Calculated properties

Ti2WCu (P4/mmm) by PET-OMAD-S (machine-learned potential) => frequency of the lowest Γ-point optical mode (negative values denote imaginary frequencies) 140.3 cm^-1
Mn₃Ti₂Si (P6₃/mmc) by r2SCAN => frequency of the lowest Γ-point optical mode (negative values denote imaginary frequencies) 143.8 cm^-1